Computed values

1. Ta₂S₅ in C2/m: HISS+SOC calculated band gap 0.59 eV
2. ordered Mo₀.₅W₁.₅Ta in P3̄m1: WC density of states within about 0.2 eV of the Fermi level 0.446 states/eV per atom
3. K₂HfCl₂I₄ in C2/m: GW (G₀W₀@PBEsol) calculated smallest direct gap 4.069 eV
4. TaWN in P4/nmm: r2SCAN formation energy -0.83 eV per atom
5. Li2LuBiTe4 in P2/m: r2SCAN mean distance from the Lu site to its 6 nearest neighbours 3.050 Å
6. Pb2SiGe3 in Imm2: r2SCAN formation energy 0.22 eV per atom
7. ScIrAg₆ in Fm3̄m, keeping the ScIrRh₆ lattice: HSE06 (remark: doubtful) density of states within about 0.2 eV of the Fermi level 0.345 states/eV per atom
8. AgHg₂GaSe₄ in I4̄2m: r2SCAN lattice constant a 6.093 Å, lattice constant c 11.71 Å, density 6.837 g/cm³, mean distance to the nearest neighbour 2.517 Å, mean distance from Se to its 4 nearest neighbours 2.608 Å
9. FrRbTiCl₆ in F4̄3m: r2SCAN+D3(BJ)-ATM (remark: doubtful) hole mass (harmonic mean over directions) 1.967 m_e
10. Ta2MoN3 in R32: HISS (remark: without LO-TO splitting) highest zone-center phonon frequency 620 cm⁻¹
11. 1T-HfS2 in P-3m1, +0.75% biaxial strain in the (0001) plane: HSE06+D3(BJ) calculated smallest direct gap 2.810 eV
12. VMoC₂ in R3m: mBEEF formation energy -0.26 eV per atom
13. NiSnTe₂ in R3̄m: WC (remark: doubtful: it includes the strain energy of another functional's geometry) formation energy -0.12 eV per atom
14. SrIrRhO₆ in P312: PBEsol elastic constant C13 60.08 GPa, elastic constant C33 84.83 GPa, elastic constant C44 36.60 GPa, largest spin moment on one atom 0.484 μB, Poisson's ratio (Hill average) 0.329, longitudinal speed of sound in a polycrystal 4.731 km/s
15. CdI2-type SiS2 in P-3m1: rev-vdW-DF2 calculated band gap 1.32 eV
16. Cs₄TlBr₅ in I4: MACE-MPA-0 (machine-learned potential) (remark: without LO-TO splitting) highest zone-center phonon frequency 79 cm⁻¹
17. Ag₃TaSSe₃ in R3m, biaxially strained by -2.25% in the (0001) plane, cell otherwise fixed: HSE06 calculated band gap 2.46 eV
18. ordered SrCd₂Al₀.₅In₀.₅Si in C2: r2SCAN density 5.719 g/cm³, mean distance to the nearest neighbour 2.814 Å, lattice constant a 6.356 Å, lattice constant b 11.86 Å, lattice constant c 6.342 Å, β of the conventional cell 92.29 °
19. InCu₂Sb in R3̄m: HSE06 (remark: doubtful: it relaxed to a cell whose proportions differ from the given one's by over 8%) volume 19.6 Å³ per atom
20. CsCl-type cobalt monoaluminide, +1% (111) biaxial strain: AM05 lowest optical phonon at the zone centre (negative if imaginary) 330.0 cm⁻¹
21. Rb2SF4Cl2 in I4/m: HSE03 calculated band gap 2.87 eV
22. NaCaYF₆ in P3: HISS elastic constant C33 161.6 GPa, elastic constant C44 51.50 GPa, Poisson's ratio (Hill average) 0.264, longitudinal speed of sound in a polycrystal 6.135 km/s, transverse speed of sound in a polycrystal 3.476 km/s, elastic Debye temperature 500.3 K
23. In₅AlP₄Sb₂ in P3m1: SevenNet-l3i5 (machine-learned potential) formation energy -0.18 eV per atom
24. ordered Rb₂Se₀.₅Te₀.₅ in R3̄m: HSE06 lowest optical phonon at the zone centre (negative if imaginary) 36.49 cm⁻¹